DFT results

DFT (PBEsol) gives Sn3SSeTe [P3m1] a c44 of 51.09 GPa, a Poisson's ratio from the Hill-averaged bulk and shear moduli of 0.259, a speed of sound (longitudinal, polycrystalline) of 3.968 km/s, a polycrystalline shear wave velocity of 2.265 km/s and a θD from elastic constants of 250.5 K.

DFT-LDA gives SnAl2CdO6 [P-3m1] a c44 of 74.56 GPa and a Poisson's ratio from the Hill-averaged bulk and shear moduli of 0.338.

DFT-LDA predicts that AlGaInSb3 [P3m1] (remark: doubtful) has a c44 of 25.17 GPa, a Poisson's ratio from the Hill-averaged bulk and shear moduli of 0.289, an empirical-model Hv of 3.853 GPa, a speed of sound (longitudinal, polycrystalline) of 4.017 km/s, a polycrystalline shear wave velocity of 2.188 km/s and a θD from elastic constants of 234.0 K.

PET-OMat-S+D3(BJ) (machine-learned potential) gives WSnLi2O6 [R3] a c44 of 88.76 GPa, a Poisson's ratio from the Hill-averaged bulk and shear moduli of 0.242, a speed of sound (longitudinal, polycrystalline) of 6.179 km/s, a polycrystalline shear wave velocity of 3.604 km/s and a θD from elastic constants of 541.9 K.